Simulation summary

With PET-OMat-S (machine-learned potential), we obtain for Zr15Ru in Pm-3m a ΔE_f of -0.02 eV per atom.